Calculated properties

dried amorphous SiO2, with strained, exposed Si and 1.4 free OH per nm², reaction SiH3Cl → SiH3* + Cl*, 1.45 nm² cell, gas at 10 Pa | transition-state theory on optB88-vdW//r2SCAN+rVV10 (remark: r2SCAN+rVV10 missed its lab check on sticking probabilities; one patch of a glass that a learned potential made; the slab has a lower form) | log10 of the site-normalised net rate (s⁻¹) at 150 °C, parallel reactions not considered: -1.6 | log10 of the site-normalised net rate (s⁻¹) at 250 °C, parallel reactions not considered: -1.2 | log10 of the site-normalised net rate (s⁻¹) at 350 °C, parallel reactions not considered: -0.9 | log10 of the site-normalised net rate (s⁻¹) at 450 °C, parallel reactions not considered: -0.7